non-crystalline In–Ga–Zn oxide with [In]:[Ga]:[Zn] = 2:1:2, In atom (neighbours O at 2.09, 2.12, 2.13, 2.21, 2.23 and 2.46 Å; nearest metal Zn at 2.88 Å; 5.36 Å from the defect) at an O vacancy holding one H (charge 0; as H on metal; the missing O was bonded to 2 In and 1 Ga; nearest metals Ga at 1.6 Å, In at 1.8 Å, In at 3.2 Å, Ga at 3.2 Å and Zn at 3.5 Å)
functional: LAK on r²SCAN geometries
remark: not checked against measurements; a learned potential made the glass; the isotropic part lacks core polarization; this form is never the stable one in HSE06
isotropic ¹¹⁵In hyperfine coupling: 50.7 MHz
principal ¹¹⁵In hyperfine value (smallest in size): 49.1 MHz
principal ¹¹⁵In hyperfine value (middle in size): 49.2 MHz
principal ¹¹⁵In hyperfine value (largest in size): 53.8 MHz

InGaZnO4 with an amorphous structure, In atom (neighbours O at 2.10, 2.10, 2.16, 2.17, 2.21 and 2.45 Å; nearest metal Ga at 3.06 Å; 5.3 Å from the defect) at an O vacancy holding one H (charge 0; as H on metal; the missing O was bonded to 2 In, 1 Ga and 1 Zn; nearest metals In at 1.9 Å, In at 2.1 Å, Zn at 2.2 Å, Ga at 3.3 Å and Ga at 3.4 Å)
functional: LAK on r²SCAN geometries
remark: not checked against measurements; a learned potential made the glass; it may ionize in a larger cell; the isotropic part lacks core polarization; this form is never the stable one in HSE06
isotropic ¹¹⁵In hyperfine coupling: 102 MHz
principal ¹¹⁵In hyperfine value (smallest in size): 100 MHz
principal ¹¹⁵In hyperfine value (middle in size): 100 MHz
principal ¹¹⁵In hyperfine value (largest in size): 105 MHz

non-crystalline In–Ga–Zn oxide with [In]:[Ga]:[Zn] = 5:1:3, In atom (neighbours O at 2.08, 2.12, 2.14 and 2.29 Å; nearest metal Ga at 2.99 Å; 1.94 Å from the defect) with the most spin in its sphere at an O vacancy (charge +1; the missing O was bonded to 3 In and 1 Zn; nearest metals In at 1.9 Å, In at 2.1 Å, In at 2.7 Å, Zn at 2.7 Å and In at 3.6 Å)
functional: r²SCAN
remark: not checked against measurements; a learned potential made the glass; it may ionize in a larger cell; this method's Ga and In couplings were 30 to 70% too small in two measured radicals; the isotropic part lacks core polarization; this form is never the stable one in HSE06
isotropic ¹¹⁵In hyperfine coupling: 2403 MHz
principal ¹¹⁵In hyperfine value (smallest in size): 2328 MHz
principal ¹¹⁵In hyperfine value (middle in size): 2330 MHz
principal ¹¹⁵In hyperfine value (largest in size): 2550 MHz

non-crystalline In–Ga–Zn oxide with [In]:[Ga]:[Zn] = 1:1:2, In atom (neighbours O at 2.11, 2.11, 2.19, 2.23 and 2.32 Å; nearest metal Zn at 2.95 Å; 2.37 Å from the defect) at an O vacancy (charge +1; the missing O was bonded to 3 In and 1 Zn; nearest metals In at 2.0 Å, Zn at 2.0 Å, In at 2.4 Å, In at 2.8 Å and Zn at 3.7 Å)
functional: HSE06 on r²SCAN geometries
remark: not checked against measurements; a learned potential made the glass; this method's Ga and In couplings were 30 to 70% too small in two measured radicals; the isotropic part lacks core polarization; this form is never the stable one in HSE06
isotropic ¹¹⁵In hyperfine coupling: 325 MHz
principal ¹¹⁵In hyperfine value (smallest in size): 311 MHz
principal ¹¹⁵In hyperfine value (middle in size): 312 MHz
principal ¹¹⁵In hyperfine value (largest in size): 351 MHz

non-crystalline In–Ga–Zn oxide with [In]:[Ga]:[Zn] = 2:3:1, In atom (neighbours O at 2.09, 2.14, 2.17, 2.19 and 2.21 Å; nearest metal Ga at 3.12 Å; 2.58 Å from the defect) at an O vacancy (charge +1; the missing O was bonded to 1 In and 2 Ga; nearest metals Ga at 1.9 Å, In at 2.6 Å, Ga at 2.8 Å, In at 3.2 Å and Ga at 3.5 Å)
functional: r²SCAN
remark: not checked against measurements; a learned potential made the glass; it may ionize in a larger cell; this method's Ga and In couplings were 30 to 70% too small in two measured radicals; the isotropic part lacks core polarization; this form is never the stable one in HSE06
isotropic ¹¹⁵In hyperfine coupling: 341 MHz
principal ¹¹⁵In hyperfine value (smallest in size): 332 MHz
principal ¹¹⁵In hyperfine value (middle in size): 333 MHz
principal ¹¹⁵In hyperfine value (largest in size): 359 MHz

amorphous oxide of In and Ga in the atomic ratio 1:1, In atom (neighbours O at 2.10, 2.15, 2.16, 2.17 and 2.23 Å; nearest metal In at 3.23 Å; 5.01 Å from the defect) at interstitial H (charge 0; as a hydroxyl; nearest metals Ga at 2.4 Å, Ga at 2.6 Å, In at 2.7 Å, In at 2.8 Å and Ga at 2.8 Å)
functional: LAK on r²SCAN geometries
remark: not checked against measurements; a learned potential made the glass; the isotropic part lacks core polarization; this form is never the stable one in HSE06
isotropic ¹¹⁵In hyperfine coupling: 57.5 MHz
principal ¹¹⁵In hyperfine value (smallest in size): 56.7 MHz
principal ¹¹⁵In hyperfine value (middle in size): 57.0 MHz
principal ¹¹⁵In hyperfine value (largest in size): 58.9 MHz

amorphous In-Zn oxide (In:Zn = 1:1), In atom (neighbours O at 2.04, 2.13, 2.16, 2.25 and 2.33 Å; nearest metal Zn at 3.01 Å; 5.35 Å from the defect) at an O vacancy (charge +1; the missing O was bonded to 2 In and 1 Zn; nearest metals In at 2.0 Å, Zn at 2.1 Å, In at 2.3 Å, In at 3.1 Å and Zn at 3.8 Å)
functional: r²SCAN
remark: not checked against measurements; a learned potential made the glass; it may ionize in a larger cell; this method's Ga and In couplings were 30 to 70% too small in two measured radicals; the isotropic part lacks core polarization; this form is never the stable one in HSE06
isotropic ¹¹⁵In hyperfine coupling: 64.2 MHz
principal ¹¹⁵In hyperfine value (smallest in size): 62.9 MHz
principal ¹¹⁵In hyperfine value (middle in size): 63.4 MHz
principal ¹¹⁵In hyperfine value (largest in size): 66.4 MHz

amorphous oxide of In and Ga in the atomic ratio 1:5, In atom (neighbours O at 2.11, 2.12, 2.15, 2.20 and 2.58 Å; nearest metal Ga at 2.93 Å; 2.09 Å from the defect) at an O vacancy holding one H (charge 0; as H on metal; the missing O was bonded to 1 In and 2 Ga; nearest metals Ga at 1.9 Å, In at 2.1 Å, Ga at 2.1 Å, Ga at 3.1 Å and Ga at 3.6 Å)
functional: LAK on r²SCAN geometries
remark: not checked against measurements; a learned potential made the glass; the isotropic part lacks core polarization; this form is never the stable one in HSE06
isotropic ¹¹⁵In hyperfine coupling: 1522 MHz
principal ¹¹⁵In hyperfine value (smallest in size): 1468 MHz
principal ¹¹⁵In hyperfine value (middle in size): 1474 MHz
principal ¹¹⁵In hyperfine value (largest in size): 1624 MHz